Simulation summary

Task: estimate the r²SCAN result for ScNiP [Pnma].
Answer: mean Bader charge (Sc) 1.57 e, mean Bader charge (Ni) -0.21 e and mean Bader charge (P) -1.36 e

Task: estimate the r²SCAN result for SrIrPdGa2 [P4/nmm].
Answer: mean Bader charge (Sr) 1.42 e, mean Bader charge (Ir) -1.01 e, mean Bader charge (Pd) -1.03 e and mean Bader charge (Ga) 0.32 e

Q: What does r²SCAN give for Zr4PdCu3 [Cm]?
A: The mean Bader charge (Zr) is 1.33 e, the mean Bader charge (Pd) is -1.70 e and the mean Bader charge (Cu) is -1.20 e.

Q: What does r²SCAN give for Sr3Cu4Ge4 [Immm]?
A: The mean Bader charge (Sr) is 1.38 e, the mean Bader charge (Cu) is -0.29 e and the mean Bader charge (Ge) is -0.74 e.

Task: estimate the r²SCAN result for TaMo5 [Cmmm].
Answer: mean Bader charge (Ta) 0.62 e and mean Bader charge (Mo) -0.12 e

Task: estimate the r²SCAN result for WGeAs [C2/m].
Answer: mean Bader charge (W) 0.62 e, mean Bader charge (Ge) -0.28 e and mean Bader charge (As) -0.34 e

Q: What does r²SCAN give for Y2TaPt9 [P4/mmm]?
A: The mean Bader charge (Y) is 1.80 e, the mean Bader charge (Ta) is 1.88 e and the mean Bader charge (Pt) is -0.61 e.

Q: What does r2SCAN+rVV10 give for C12H10Br2N2Zn [P-1]?
A: The mean Bader charge (N) is -1.36 e, the mean Bader charge (H) is 0.09 e, the mean Bader charge (Zn) is 1.12 e, the mean Bader charge (C) is 0.17 e and the mean Bader charge (Br) is -0.64 e.

Task: estimate the r²SCAN result for Ba2Ag12In7 [P-6].
Answer: mean Bader charge (Ba) 1.29 e, mean Bader charge (Ag) -0.32 e and mean Bader charge (In) 0.18 e

Task: estimate the r2SCAN+rVV10 result for C4H6N8S2 [P21/c].
Answer: mean Bader charge (C) 0.61 e, mean Bader charge (H) 0.10 e, mean Bader charge (N) -0.43 e and mean Bader charge (S) 0.22 e

Q: What does r²SCAN give for MoRh5Pt2 [Pbam]?
A: The mean Bader charge (Mo) is 1.16 e, the mean Bader charge (Rh) is -0.04 e and the mean Bader charge (Pt) is -0.48 e.

Task: estimate the r²SCAN result for Cu2Cr3NbS8 [Pmna].
Answer: mean Bader charge (Cu) 0.62 e, mean Bader charge (Cr) 1.39 e, mean Bader charge (Nb) 2.05 e and mean Bader charge (S) -0.93 e

Task: estimate the r2SCAN+rVV10 result for SnAtCl [Pnma].
Answer: mean Bader charge (Sn) 1.09 e, mean Bader charge (At) -0.39 e and mean Bader charge (Cl) -0.70 e

Q: What does r²SCAN give for Sr2Ir2InSi [P4mm]?
A: The mean Bader charge (Sr) is 1.30 e, the mean Bader charge (Ir) is -1.32 e, the mean Bader charge (In) is -0.37 e and the mean Bader charge (Si) is 0.42 e.

Q: What does r2SCAN+rVV10 give for C5H10F2N2 [C2/c]?
A: The mean Bader charge (C) is 0.64 e, the mean Bader charge (H) is 0.04 e, the mean Bader charge (N) is -1.13 e and the mean Bader charge (F) is -0.68 e.

Task: estimate the r²SCAN result for Ba2Pd6GaGe [C2/m].
Answer: mean Bader charge (Ba) 1.33 e, mean Bader charge (Pd) -0.52 e, mean Bader charge (Ga) 0.33 e and mean Bader charge (Ge) 0.14 e

Task: estimate the r²SCAN result for LaMgGeSi [I41/amd].
Answer: mean Bader charge (La) 1.42 e, mean Bader charge (Mg) 1.31 e, mean Bader charge (Ge) -2.10 e and mean Bader charge (Si) -0.62 e

Task: estimate the r²SCAN result for Sc2Co5B4 [Fmmm].
Answer: mean Bader charge (Sc) 1.65 e, mean Bader charge (Co) -0.31 e and mean Bader charge (B) -0.43 e

Task: estimate the r²SCAN result for MnAu4Al [C2/m].
Answer: mean Bader charge (Mn) 1.06 e, mean Bader charge (Au) -0.75 e and mean Bader charge (Al) 1.94 e

Q: What does r²SCAN give for LuAu3 [Pmmn]?
A: The mean Bader charge (Lu) is 1.82 e and the mean Bader charge (Au) is -0.61 e.

Task: estimate the r²SCAN result for LiPd2Pb [Fm-3m].
Answer: mean Bader charge (Li) 0.86 e, mean Bader charge (Pd) -0.57 e and mean Bader charge (Pb) 0.27 e

Task: estimate the r²SCAN result for Y2ZrAl [Imm2].
Answer: mean Bader charge (Y) 1.17 e, mean Bader charge (Zr) -0.52 e and mean Bader charge (Al) -1.83 e

Task: estimate the r²SCAN result for Zr3AsP2 [P63/mmc].
Answer: mean Bader charge (Zr) 1.70 e, mean Bader charge (As) -1.51 e and mean Bader charge (P) -1.80 e

Q: What does r²SCAN give for Y2Zn17 [R-3m]?
A: The mean Bader charge (Y) is 1.62 e and the mean Bader charge (Zn) is -0.19 e.